Calculated properties

Formula & Symmetry & System & Functional & Remark & Result & observed \\
\hline
orthorhombic Ag$_2$S$_3$(100) surface & Fdd2 & thickness t = 9.0 Å & WC & doubtful: it includes the strain energy of another functional's geometry & surface energy per unit area 0.38 J/m^2 & - \\
trigonal tantalum disilicide (TaSi$_2$) & P3$_2$12 & Pb on the Si site (PbSi), 1 in every 18 substituted & LDA & - & N(E) within ~0.4 eV of E$_F$ 0.304 states/eV per atom & - \\
tetragonal HfNiGe$_2$ & P4/nmm & neutral Hf-on-Ni antisite defect (HfNi), simulation box of 32 atoms & r²SCAN & - & average displacement of first-nearest-neighbor atoms away from the defect site 0.094 Å; maximum displacement of a host atom from its unrelaxed position 0.244 Å & - \\
rutile germanium(IV) oxide & - & Nb on the Ge site (NbGe), 1 in every 16 substituted & r²SCAN & - & length of lattice vector a 4.427 Å; cell parameter along the c axis 2.901 Å; mean distance between the dopant and its 6 nearest neighbours 2.007 Å; relative change in volume per atom 1.832 % & - \\
hexagonal IrB$_3$ & P$\bar{6}$m2 & neutral B vacancy (VB) (4-fold site), simulation box of 72 atoms & GAM & - & N(E) within ~0.4 eV of E$_F$ 0.445 states/eV per atom & - \\
orthorhombic Ti$_5$Ge(100) surface & Cmmm & thickness t = 5.8 Å & LDA & - & E$_{vac}$ − E$_F$ 3.84 eV & - \\
cubic Pt$_2$Al & Fm$\bar{3}$m & - & HSE06 & - & N(E) within ~0.4 eV of E$_F$ 0.235 states/eV per atom & - \\
Ti2SbS & R3m & neutral Sb interstitial, 52-atom cell & r2SCAN+D3(BJ)-ATM & - & N(E) within ~0.4 eV of E$_F$ 0.698 states/eV per atom & - \\
trigonal SrCaZn$_2$Si$_2$ & P$\bar{3}$m1 & neutral Zn-on-Si antisite defect (ZnSi), 24 atoms per supercell, pure elements as reference & OFR2 & doubtful: it includes the strain energy of another functional's geometry & E$_f$ 1.04 eV & - \\
IrCo7 & Fm-3m & neutral Ir-on-Co antisite (next to 12 Co), 32-atom cell & PBEsol & - & N(E) within ~0.4 eV of E$_F$ 1.400 states/eV per atom; spin polarization near the Fermi level -26.17 %; max. atomic spin moment m$_s$ 1.785 μ_B & - \\
hexagonal potassium chromite (KCrO$_2$) & P6$_3$/mmc & neutral Cr vacancy (VCr), simulation box of 32 atoms & HSE12 & not the ground state; doubtful & computed maximum gap around the Fermi energy 0.927 eV & - \\
rock-salt lead monoselenide & - & Ta on the Pb site (TaPb), 1 in every 16 substituted & LDA & doubtful: the moment doesn't fit the electron count, so bands are partly filled on this k-mesh & net spin magnetisation per cell 1.308 μ_B; max. atomic spin moment m$_s$ 0.969 μ_B & - \\
monoclinic Mg$_2$Zn$_2$Se$_3$Te(010) surface & Cm & thickness t = 10.4 Å & HSE06 & - & computed bandgap energy 3.07 eV & - \\
WSiC2 & R3m & (11-20) surface, 6.2 Å film & LDA & - & valence band maximum below the vacuum level 4.88 eV & - \\
monoclinic Hf$_7$ZrSi$_2$C$_4$ & Cm & - & PBEsol & - & bulk modulus B 184 GPa & - \\
monoclinic silicon(IV) sulfide (SiS$_2$) & P2$_1$/c & Bi on the Si site (BiSi), 1 in every 12 substituted & PBEsol+D3(BJ) & doubtful: it includes the strain energy of another functional's geometry & energy of substitution 2.85 eV & - \\
orthorhombic chromium sesquioxide (Cr$_2$O$_3$) & Immm & (010) slab, thickness t = 7.7 Å & TPSS & not the ground state & max. atomic spin moment m$_s$ 2.862 μ_B & - \\
Ta4Mn & I4/m & (110) surface, 10.2 Å film & r²SCAN & - & ⟨d$_{NN}$⟩ 2.631 Å; film thickness t from the outermost nuclear positions 8.591 Å; shortest interatomic distance 2.486 Å & - \\
trigonal LaNiO$_6$At & P312 & neutral La interstitial (La$_{i}$), 27 atoms per supercell, pure elements as reference & r²SCAN & doubtful & E$_f$ -4.53 eV & - \\
HfTaFe2Ga10 & I4/mmm & - & PBEsol & - & V/N 15.5 Å3/atom & - \\
triclinic Sr$_2$Ni$_2$Sb$_2$N & P$\bar{1}$ & - & PBEsol & - & computed bandgap energy 0.00 eV & - \\
tetragonal CaMn$_4$Ge$_6$ & I$\bar{4}$2m & - & r²SCAN & - & computed bandgap energy 0.00 eV & - \\
W2STe3 & Pm & sheet, 1 layer & rev-vdW-DF2 & doubtful & E$_{vac}$ − E$_{CBM}$ 4.85 eV & - \\
monoclinic Rb$_2$WF$_4$Cl$_2$(010) surface & C2/m & thickness t = 12.3 Å & MS-PBEl & - & computed bandgap energy 0.00 eV & - \\
tetragonal SrCaMnO$_4$ & I4mm & neutral Sr vacancy (VSr), simulation box of 28 atoms & r2SCAN+rVV10 & - & net spin magnetisation per cell 0.050 μ_B; max. atomic spin moment m$_s$ 2.464 μ_B & - \\
orthorhombic Ca$_8$Bi$_3$AsO$_2$ & Amm2 & - & SevenNet-l3i5+D3(BJ) (machine-learned potential) & - & V/N 25.2 Å3/atom & - \\
triclinic silver antimony disulfide (AgSbS$_2$) & P$\bar{1}$ & Mn on the Ag site (MnAg) (2-fold site), 1 in every 8 substituted & M05-2X & - & computed maximum gap around the Fermi energy 3.759 eV; computed electronic gap between occupied and empty levels 3.759 eV; net spin magnetisation per cell 4 μ_B; max. atomic spin moment m$_s$ 4.478 μ_B & undoped AgSbS2 (phase not stated): band gap 1.72 eV \\
Tl2Pt2O7 & Fd-3m & - & HSE06 & - & computed maximum gap around the Fermi energy 1.969 eV; computed electronic gap between occupied and empty levels 1.969 eV & - \\
monoclinic In$_2$Sn$_3$S$_7$ & P2$_1$/m & neutral S vacancy (VS) (site 2 of 7), 48 atoms per supercell, pure elements as reference & HSE06 & - & E$_f$ 1.46 eV & - \\
InGaSe2 & R3m & Al substituting for Ga (site 1 of 2), 1 in 8 & PET-OMat-S+D3(BJ) (machine-learned potential) & - & energy of substitution -0.23 eV & - \\
orthorhombic PtNi$_2$CuAl$_4$ & Pmmm & neutral Al-on-Cu antisite defect (AlCu), simulation box of 32 atoms & r²SCAN & - & average displacement of first-nearest-neighbor atoms away from the defect site 0.018 Å; maximum displacement of a host atom from its unrelaxed position 0.129 Å & - \\
tetragonal Sc$_3$Pd$_2$Cu(110) surface & P4/mmm & thickness t = 6.9 Å & r2SCAN+D3(BJ) & - & N(E) within ~0.2 eV of E$_F$ 0.756 states/eV per atom & - \\